Computed values

We ran r²SCAN on a dilute Sn solute in C54 TiGe₂ in Fddd (remark: it replaces Ge) and found that its enthalpy of solution at saturation is 0.64 eV and its change in volume on solute incorporation is 8.0 Å³ per solute atom.